Relaxed structures from a DFT study of C on B's site next to a vacancy of B in BN (P63/mmc); at the measured lattice

They can include metastable forms, forms that only their symmetry keeps from distorting, and reference structures, such as a clean host or a free molecule. Many lattices were held, and may come from another functional. Learned potentials proposed many of the starting structures, and made any amorphous part.

A supercell with the defect (46 B, 1 C and 48 N atoms, charge -1, net moment 1 μB), relaxed in r2SCAN:
95
Lattice="7.512 0 6.661 -7.512 0 6.661 0 -8.6741 -6.661" pbc="T T T"
N -1.231 -7.961 -4.995
B 0.015 -7.225 -4.995
B -3.766 -7.947 -1.665
B -1.262 -7.947 -1.662
B 1.242 -7.946 -1.664
B 3.747 -7.947 -1.668
N -2.513 -7.223 -1.665
N -0.009 -7.222 -1.666
N 2.495 -7.222 -1.667
B -2.514 -5.775 -1.68
B -0.011 -5.775 -1.674
B 2.495 -5.775 -1.66
N -1.261 -5.054 -1.678
N 1.243 -5.054 -1.668
B 1.242 -3.607 -1.669
N -0.009 -2.885 -1.678
N 3.761 -7.961 1.667
N -6.238 -7.939 1.665
N -3.755 -7.926 1.666
N -1.238 -7.892 1.666
N 1.25 -7.943 1.666
B -5.007 -7.201 1.666
B -2.485 -7.193 1.666
B 0.02 -7.189 1.666
B 2.51 -7.229 1.666
B 5.021 -7.239 1.666
N -4.994 -5.763 1.666
N -2.493 -5.752 1.667
N 2.514 -5.793 1.666
N 5.023 -5.82 1.665
N 0.025 -5.745 1.666
B 3.789 -5.058 1.665
B -3.746 -5.034 1.667
B -1.229 -5.033 1.666
B 1.293 -5.028 1.666
N 3.769 -3.671 1.665
N -3.747 -3.594 1.667
N -1.223 -3.591 1.666
N 1.308 -3.578 1.665
B -2.485 -2.878 1.666
B 0.051 -2.877 1.665
B 2.631 -2.876 1.665
N -2.486 -1.438 1.666
N 0.051 -1.432 1.665
N 2.597 -1.379 1.665
B -1.22 -0.722 1.666
B 1.309 -0.701 1.665
B -1.262 -7.947 4.991
B 1.242 -7.945 4.994
N -2.513 -7.223 4.994
N -0.009 -7.222 4.995
N 2.495 -7.222 4.996
B -2.514 -5.775 5.01
B -0.011 -5.775 5.003
B 2.495 -5.775 4.989
N -3.765 -5.054 5.005
N -1.261 -5.054 5.007
N 1.243 -5.054 4.997
N 3.747 -5.054 4.985
B -3.763 -3.607 5.02
B -1.264 -3.607 5.025
B 1.242 -3.607 4.999
B 3.749 -3.607 4.97
B 6.248 -3.607 4.965
N -5.017 -2.885 5.002
N -2.513 -2.885 5.001
N -0.009 -2.885 5.007
N 2.495 -2.885 4.988
N 4.999 -2.885 4.989
B -5.017 -1.441 5.001
B -2.514 -1.444 5.018
B -0.011 -1.441 5.009
B 2.495 -1.441 4.989
B 4.998 -1.444 4.972
N -3.765 -0.717 5.004
N -1.261 -0.717 5.009
N 1.243 -0.716 4.996
N 3.747 -0.717 4.985
N 0.022 -5.798 8.327
B -1.249 -5.059 8.326
B 1.251 -5.043 8.327
N -1.22 -3.679 8.326
N 1.246 -3.6 8.326
B -0.069 -2.893 8.326
B 2.493 -2.882 8.327
N -0.044 -1.422 8.326
N 2.494 -1.437 8.327
N -2.576 -1.286 8.325
C -3.686 -0.665 8.326
B -1.297 -0.669 8.326
B 1.221 -0.721 8.327
B 3.757 -0.724 8.328
B -0.011 -1.441 11.642
N -1.261 -0.717 11.642
N 1.243 -0.716 11.655

A supercell with the defect (46 B, 1 C and 48 N atoms, charge -1, net moment 1 μB), relaxed in HSE06:
95
Lattice="7.512 0 6.661 -7.512 0 6.661 0 -8.6741 -6.661" pbc="T T T"
N -1.231 -7.962 -4.996
B 0.015 -7.227 -4.996
B -3.765 -7.947 -1.667
B -1.262 -7.947 -1.663
B 1.242 -7.946 -1.663
B 3.747 -7.947 -1.665
N -2.513 -7.223 -1.667
N -0.009 -7.223 -1.666
N 2.495 -7.223 -1.665
B -2.513 -5.775 -1.681
B -0.01 -5.775 -1.674
B 2.496 -5.775 -1.659
N -1.261 -5.054 -1.677
N 1.243 -5.054 -1.667
B 1.243 -3.607 -1.669
N -0.008 -2.885 -1.677
N 3.76 -7.962 1.666
N -6.238 -7.939 1.665
N -3.756 -7.927 1.666
N -1.238 -7.889 1.666
N 1.249 -7.943 1.666
B -5.007 -7.201 1.666
B -2.487 -7.192 1.666
B 0.02 -7.187 1.666
B 2.509 -7.23 1.666
B 5.02 -7.241 1.665
N -4.995 -5.763 1.666
N -2.494 -5.751 1.667
N 2.513 -5.794 1.665
N 5.022 -5.822 1.664
N 0.025 -5.744 1.666
B 3.787 -5.062 1.665
B -3.746 -5.034 1.667
B -1.229 -5.033 1.666
B 1.293 -5.028 1.666
N 3.771 -3.673 1.665
N -3.748 -3.594 1.666
N -1.222 -3.591 1.666
N 1.309 -3.577 1.665
B -2.485 -2.879 1.666
B 0.052 -2.878 1.665
B 2.632 -2.877 1.665
N -2.486 -1.439 1.666
N 0.051 -1.432 1.665
N 2.6 -1.378 1.666
B -1.219 -0.723 1.665
B 1.311 -0.702 1.666
B -1.262 -7.947 4.992
B 1.242 -7.946 4.993
N -2.513 -7.223 4.996
N -0.009 -7.222 4.996
N 2.495 -7.222 4.994
B -2.513 -5.775 5.01
B -0.011 -5.775 5.003
B 2.495 -5.775 4.989
N -3.765 -5.054 5.005
N -1.261 -5.054 5.007
N 1.243 -5.054 4.997
N 3.748 -5.054 4.986
B -3.763 -3.607 5.02
B -1.264 -3.607 5.024
B 1.243 -3.607 4.999
B 3.749 -3.607 4.971
B 6.248 -3.607 4.966
N -5.017 -2.885 5.001
N -2.513 -2.885 5
N -0.008 -2.885 5.007
N 2.495 -2.885 4.989
N 5 -2.885 4.99
B -5.017 -1.441 4.999
B -2.514 -1.444 5.015
B -0.01 -1.441 5.008
B 2.495 -1.441 4.991
B 4.998 -1.444 4.975
N -3.765 -0.717 5.001
N -1.261 -0.717 5.007
N 1.243 -0.716 4.997
N 3.747 -0.717 4.989
N 0.022 -5.799 8.326
B -1.249 -5.063 8.325
B 1.25 -5.044 8.326
N -1.223 -3.682 8.324
N 1.243 -3.601 8.326
B -0.071 -2.894 8.325
B 2.492 -2.883 8.327
N -0.047 -1.422 8.326
N 2.492 -1.438 8.327
N -2.579 -1.277 8.325
C -3.688 -0.66 8.327
B -1.297 -0.663 8.326
B 1.219 -0.722 8.326
B 3.756 -0.725 8.327
B -0.01 -1.441 11.643
N -1.261 -0.717 11.644
N 1.243 -0.716 11.654

A supercell with the defect (46 B, 1 C and 48 N atoms, charge -1, net moment 1 μB), relaxed in PBEsol:
95
Lattice="7.512 0 6.661 -7.512 0 6.661 0 -8.6741 -6.661" pbc="T T T"
N -1.23 -7.961 -4.995
B 0.016 -7.225 -4.996
B -3.767 -7.947 -1.666
B -1.264 -7.947 -1.663
B 1.24 -7.946 -1.664
B 3.745 -7.947 -1.666
N -2.515 -7.223 -1.668
N -0.011 -7.223 -1.668
N 2.493 -7.223 -1.666
B -2.516 -5.776 -1.685
B -0.013 -5.776 -1.678
B 2.493 -5.775 -1.658
N -1.263 -5.055 -1.684
N 1.241 -5.054 -1.669
B 1.24 -3.607 -1.671
N -0.011 -2.885 -1.682
N 3.762 -7.961 1.666
N -6.237 -7.938 1.666
N -3.754 -7.929 1.666
N -1.236 -7.894 1.667
N 1.252 -7.942 1.667
B -5.005 -7.201 1.666
B -2.485 -7.195 1.667
B 0.022 -7.188 1.667
B 2.513 -7.227 1.666
B 5.023 -7.239 1.665
N -4.993 -5.762 1.666
N -2.492 -5.753 1.667
N 2.518 -5.789 1.665
N 5.025 -5.82 1.664
N 0.028 -5.744 1.666
B 3.793 -5.056 1.664
B -3.744 -5.034 1.667
B -1.227 -5.033 1.666
B 1.296 -5.026 1.666
N 3.781 -3.663 1.664
N -3.746 -3.594 1.667
N -1.22 -3.591 1.666
N 1.313 -3.576 1.666
B -2.483 -2.879 1.666
B 0.054 -2.877 1.666
B 2.634 -2.873 1.665
N -2.484 -1.438 1.666
N 0.052 -1.432 1.665
N 2.599 -1.378 1.666
B -1.218 -0.722 1.666
B 1.311 -0.701 1.666
B -1.264 -7.947 4.992
B 1.24 -7.946 4.994
N -2.515 -7.223 4.997
N -0.011 -7.223 4.997
N 2.493 -7.223 4.995
B -2.516 -5.776 5.014
B -0.013 -5.775 5.006
B 2.493 -5.775 4.988
N -3.767 -5.054 5.009
N -1.263 -5.055 5.012
N 1.241 -5.054 4.998
N 3.745 -5.054 4.981
B -3.766 -3.607 5.024
B -1.266 -3.607 5.03
B 1.24 -3.607 5
B 3.747 -3.607 4.966
B 6.246 -3.607 4.959
N -5.019 -2.885 5.004
N -2.515 -2.886 5.007
N -0.011 -2.885 5.011
N 2.493 -2.885 4.987
N 4.997 -2.886 4.983
B -5.019 -1.441 5.002
B -2.516 -1.444 5.02
B -0.013 -1.442 5.011
B 2.493 -1.441 4.989
B 4.996 -1.444 4.97
N -3.767 -0.717 5.006
N -1.263 -0.717 5.01
N 1.241 -0.717 4.997
N 3.745 -0.717 4.984
N 0.022 -5.796 8.326
B -1.248 -5.058 8.324
B 1.252 -5.042 8.326
N -1.227 -3.674 8.322
N 1.244 -3.599 8.326
B -0.069 -2.892 8.325
B 2.494 -2.882 8.327
N -0.042 -1.422 8.327
N 2.495 -1.437 8.328
N -2.575 -1.294 8.33
C -3.687 -0.665 8.328
B -1.296 -0.671 8.328
B 1.223 -0.721 8.327
B 3.759 -0.724 8.328
B -0.013 -1.442 11.64
N -1.263 -0.717 11.641
N 1.241 -0.717 11.655

A supercell with the defect (46 B, 1 C and 48 N atoms, charge -1, net moment 1 μB), relaxed in RPBE:
95
Lattice="7.512 0 6.661 -7.512 0 6.661 0 -8.6741 -6.661" pbc="T T T"
N -1.231 -7.96 -4.995
B 0.015 -7.224 -4.996
B -3.766 -7.947 -1.666
B -1.263 -7.947 -1.662
B 1.241 -7.945 -1.663
B 3.746 -7.947 -1.666
N -2.514 -7.223 -1.668
N -0.01 -7.222 -1.667
N 2.494 -7.222 -1.665
B -2.514 -5.775 -1.685
B -0.012 -5.775 -1.677
B 2.494 -5.775 -1.657
N -1.262 -5.054 -1.684
N 1.242 -5.053 -1.668
B 1.241 -3.607 -1.669
N -0.01 -2.885 -1.682
N 3.762 -7.961 1.666
N -6.238 -7.939 1.665
N -3.754 -7.929 1.666
N -1.237 -7.895 1.666
N 1.252 -7.942 1.666
B -5.005 -7.202 1.665
B -2.485 -7.195 1.666
B 0.021 -7.189 1.667
B 2.512 -7.227 1.666
B 5.022 -7.238 1.665
N -4.994 -5.763 1.666
N -2.492 -5.753 1.667
N 2.517 -5.789 1.666
N 5.024 -5.819 1.664
N 0.026 -5.745 1.667
B 3.792 -5.054 1.665
B -3.745 -5.035 1.667
B -1.228 -5.034 1.666
B 1.295 -5.027 1.666
N 3.783 -3.661 1.665
N -3.747 -3.594 1.667
N -1.221 -3.591 1.666
N 1.312 -3.577 1.666
B -2.484 -2.879 1.666
B 0.053 -2.878 1.665
B 2.634 -2.875 1.665
N -2.485 -1.439 1.666
N 0.051 -1.432 1.665
N 2.597 -1.381 1.665
B -1.219 -0.722 1.665
B 1.31 -0.702 1.665
B -1.263 -7.947 4.991
B 1.241 -7.945 4.993
N -2.514 -7.223 4.997
N -0.01 -7.222 4.996
N 2.494 -7.222 4.994
B -2.515 -5.775 5.015
B -0.012 -5.775 5.006
B 2.494 -5.775 4.987
N -3.766 -5.054 5.011
N -1.262 -5.054 5.013
N 1.242 -5.053 4.998
N 3.746 -5.054 4.98
B -3.764 -3.607 5.028
B -1.265 -3.607 5.033
B 1.241 -3.607 4.999
B 3.748 -3.607 4.963
B 6.247 -3.607 4.957
N -5.018 -2.885 5.006
N -2.514 -2.885 5.012
N -0.01 -2.885 5.011
N 2.494 -2.885 4.986
N 4.998 -2.885 4.979
B -5.018 -1.441 5.003
B -2.515 -1.443 5.023
B -0.012 -1.441 5.012
B 2.494 -1.441 4.989
B 4.997 -1.443 4.968
N -3.766 -0.717 5.006
N -1.262 -0.717 5.012
N 1.242 -0.716 4.997
N 3.746 -0.717 4.985
N 0.021 -5.795 8.326
B -1.25 -5.055 8.325
B 1.251 -5.043 8.326
N -1.232 -3.671 8.323
N 1.243 -3.6 8.326
B -0.072 -2.893 8.325
B 2.493 -2.882 8.327
N -0.043 -1.423 8.326
N 2.494 -1.437 8.327
N -2.573 -1.303 8.326
C -3.685 -0.669 8.326
B -1.297 -0.673 8.326
B 1.222 -0.721 8.327
B 3.758 -0.724 8.328
B -0.012 -1.441 11.639
N -1.262 -0.717 11.639
N 1.242 -0.716 11.654
